Computed values

Crystal & Space group & Case & Theory & Remark & Result \\
\hline
magnesium orthosilicate & P3̄m1 & substitutional Al on the Mg site, Wyckoff position 3f (0.5, 0, 0.5), growth conditions most favorable for the defect & r²SCAN with HSE06 band edges & further charges may be stable & formation energy with Fermi level at valence band top (charge +1) -3.60 eV \\
AgBaFSe & P4/nmm & substitutional Br on the Se site, in the growth environment that most promotes this defect & r²SCAN with HSE06 band edges & further charges may be stable & formation energy with Fermi level at valence band top (charge +1) -0.02 eV \\
titanite-type AlCaO₅Ta & - & Ta on the Al site, in the growth environment that most promotes this defect & r²SCAN with HSE06 band edges & further charges may be stable & formation energy with Fermi level at valence band top (charge 0) 1.69 eV \\
Nb2O2(SO4)3 & Pna21 & W on Nb's site, site 4a at 0.06 0.12 0, in the growth that favours it most & r²SCAN with HSE06 band edges & - & formation energy with Fermi level at valence band top (charge +1) -2.46 eV; formation energy with Fermi level at valence band top (charge 0) 0.60 eV; formation energy with Fermi level at valence band top (charge -1) 5.40 eV \\
barium trimolybdate & P2₁/c & substitutional Mn on the Mo site, Wyckoff site 4e at 0.35, 0.63, 0.41, growth conditions giving the lowest defect formation energy & r²SCAN with HSE06 band edges & further charges may be stable & formation energy with Fermi level at valence band top (charge +1) 0.77 eV \\
In7GeIrO8 & F-43m & Cl on O's site, site 16e at 0.88 0.88 0.88, in the growth that favours it most & r²SCAN with HSE06 band edges & further charges may be stable & formation energy with Fermi level at valence band top (charge +1) -0.42 eV; formation energy with Fermi level at valence band top (charge 0) 0.95 eV \\
MgHg3Se4 & P-43m & interstitial Hg, in the growth that favours it most & r²SCAN+rVV10 with HSE06 band edges & further charges may be stable & formation energy with Fermi level at valence band top (charge +2) -0.71 eV; formation energy with Fermi level at valence band top (charge +1) 0.04 eV; formation energy with Fermi level at valence band top (charge 0) 0.80 eV \\
type-II clathrate germanium & - & substitutional Sb, Wyckoff site 32e at 0.22, 0.22, 0.22, growth conditions giving the lowest defect formation energy & r²SCAN with HSE06 band edges & further charges may be stable & formation energy with Fermi level at valence band top (charge -1) 2.92 eV \\
rhombohedral barium bismuthate & - & H interstitial defect, in the growth environment that most promotes this defect & r²SCAN with HSE06 band edges & further charges may be stable & formation energy with Fermi level at valence band top (charge +1) 0.24 eV \\
tetragonal yttrium niobate & I4₁/a & missing Nb atom, in the growth environment that most promotes this defect & r²SCAN with HSE06 band edges & - & formation energy with Fermi level at valence band top (charge +2) 2.33 eV; formation energy with Fermi level at valence band top (charge +1) 3.89 eV; formation energy with Fermi level at valence band top (charge 0) 5.77 eV; formation energy with Fermi level at valence band top (charge -1) 7.84 eV; formation energy with Fermi level at valence band top (charge -2) 10.17 eV \\
Fr2ZrW3O12 & C2 & Nb on Zr's site, in the growth that favours it most & r²SCAN with HSE06 band edges & further charges may be stable & formation energy with Fermi level at valence band top (charge +1) -3.90 eV \\
strontium tungstate & P4/nbm & substitutional Nb on the W site, in the growth environment that most promotes this defect & r²SCAN with HSE06 band edges & - & formation energy with Fermi level at valence band top (charge 0) 1.89 eV; formation energy with Fermi level at valence band top (charge -1) 3.37 eV \\
Ca₂N₂Zn & I4/mmm & substitutional Mn on the Zn site, in the growth environment that most promotes this defect & r²SCAN with HSE06 band edges & further charges may be stable & formation energy with Fermi level at valence band top (charge +1) 0.50 eV; formation energy with Fermi level at valence band top (charge 0) 0.93 eV \\
foordite tin niobate & - & substitutional F on the O site, 8f site at (0.14, 0.46, 0.93), most favorable growth conditions for the defect & r²SCAN with HSE06 band edges & further charges may be stable & formation energy with Fermi level at valence band top (charge +1) -1.37 eV; formation energy with Fermi level at valence band top (charge 0) 0.74 eV \\
ordered Mg₀.₅Cd₀.₅O & R3m & substitutional Ni on the Mg site, in the growth environment that most promotes this defect & r²SCAN with HSE06 band edges & further charges may be stable & formation energy with Fermi level at valence band top (charge +1) -0.74 eV; formation energy with Fermi level at valence band top (charge 0) 0.65 eV \\
NaBa3TaO6 & R-3c & W on Ta's site, in the growth that favours it most & r²SCAN with HSE06 band edges & - & formation energy with Fermi level at valence band top (charge +1) -3.60 eV; formation energy with Fermi level at valence band top (charge 0) 0.36 eV; formation energy with Fermi level at valence band top (charge -1) 4.73 eV; formation energy with Fermi level at valence band top (charge -2) 9.52 eV \\
C₆H₄Ag₂N₈ & Pna2₁ & substitutional O on the N site, 4a site (0.15, 0.28, 0.47), in equilibrium with the host's decomposition products & r²SCAN+rVV10 with HSE06 band edges & - & formation energy with Fermi level at valence band top (charge +1) 0.02 eV \\
barium calcium tungstate & I4/m & substitutional vanadium on the W site, in the growth environment that most promotes this defect & r²SCAN with HSE06 band edges & further charges may be stable & formation energy with Fermi level at valence band top (charge 0) 1.82 eV \\
InAlN2 & Pmc21 & interstitial N, in equilibrium with the phases into which the crystal would decompose & r²SCAN with HSE06 band edges & further charges may be stable & formation energy with Fermi level at valence band top (charge +3) 1.08 eV \\
double perovskite InNbO₆Sr₂ & P2₁/c & missing Nb atom, in the growth environment that most promotes this defect & r²SCAN with HSE06 band edges & - & formation energy with Fermi level at valence band top (charge +2) 3.48 eV; formation energy with Fermi level at valence band top (charge 0) 7.11 eV; formation energy with Fermi level at valence band top (charge -1) 8.85 eV \\
tetragonal lanthanum oxyfluoride & - & missing F atom, in the growth environment that most promotes this defect & r²SCAN with HSE06 band edges & further charges may be stable & formation energy with Fermi level at valence band top (charge 0) 0.36 eV \\
ordered GeTe₀.₈₇₅Se₀.₁₂₅ & R3m & Se on the Ge site, Wyckoff site 3a, (x, y, z) = (0, 0, 0.5), atomic chemical potentials minimizing the defect formation energy & r²SCAN+rVV10 with HSE06 band edges & - & formation energy with Fermi level at valence band top (charge 0) 1.42 eV; formation energy with Fermi level at valence band top (charge -2) 1.66 eV \\
tetragonal perovskite BTO & - & substitutional Ru on the Ti site, in the growth environment that most promotes this defect & r²SCAN with HSE06 band edges & By its imaginary polar vibration the perfect crystal would distort at 0 K, and these numbers are for the undistorted form & formation energy with Fermi level at valence band top (charge +1) -1.77 eV; formation energy with Fermi level at valence band top (charge 0) 0.23 eV; formation energy with Fermi level at valence band top (charge -1) 2.44 eV; formation energy with Fermi level at valence band top (charge -2) 4.84 eV \\
pyrite-type platinum pernitride & - & substitutional O on the N site, chemical potentials set by the host's decomposition products & r²SCAN with HSE06 band edges & - & formation energy with Fermi level at valence band top (charge +1) -0.12 eV \\